Calculated properties

Crystal	Symmetry	System	Theory	Electron band mass [mₑ]
YBiO2Se	Cmcm, #63	(100) biaxial strain, ε = +1.2%	HSE	0.58
NaInHfF6	P312, #149	-	GGA-PBEsol	0.72